Computed values

According to PBEsol, Nb_5 cluster on monolayer MoTe<sub>2</sub> (most stable configuration found, no reaction with the surface) (remark: the same calculation in r2SCAN+rVV10 missed its lab check) has an energy per atom relative to the bulk metal of 2.52 eV.
At the r²SCAN+rVV10 level, Mg5 cluster adsorbed on the clean (-111) surface of monoclinic HfO<sub>2</sub> (most stable configuration found, no reaction with the surface) (remark: this method missed its lab check) shows an energy per atom relative to the bulk metal of 0.53 eV, an E<sub>b</sub> = (E<sub>slab</sub> + n E<sub>atom</sub> − E<sub>cluster</sub>/slab)/n of 1.28 eV and a fragmentation energy into adsorbed clusters of 3 and 2 atoms of 0.52 eV.
According to PBEsol, Co4 cluster adsorbed on the clean (001) surface of monoclinic WO<sub>3</sub> (most stable configuration found, no reaction with the surface) (remark: the same calculation in r2SCAN+rVV10 missed its lab check) has an energy per atom relative to the bulk metal of 1.48 eV, an E<sub>b</sub> = (E<sub>slab</sub> + n E<sub>atom</sub> − E<sub>cluster</sub>/slab)/n of 4.34 eV and a fragmentation energy into adsorbed clusters of 2 and 2 atoms of -0.15 eV.
According to PBEsol, the Co cluster of 2 atoms on β-Si<sub>3</sub>N<sub>4</sub>(10-10) carrying 4.5 NH<sub>2</sub>/nm² and 4.5 NH/nm² (most stable configuration found, no reaction with the surface) (remark: the same calculation in r2SCAN+rVV10 missed its lab check; an atom lies within the surface) has an energy per atom relative to the bulk metal of 3.24 eV and an E<sub>b</sub> = (E<sub>slab</sub> + n E<sub>atom</sub> − E<sub>cluster</sub>/slab)/n of 2.58 eV.
At the r²SCAN+rVV10 level, Zn ad-cluster of 3 atoms on a freestanding MoS<sub>2</sub> sheet one layer thick, lacking one in 16 of its top S atoms (most stable configuration found, no reaction with the surface) (remark: this method missed its lab check) shows an energy per atom relative to the bulk metal of 0.67 eV and an E<sub>b</sub> = (E<sub>slab</sub> + n E<sub>atom</sub> − E<sub>cluster</sub>/slab)/n of 1.02 eV.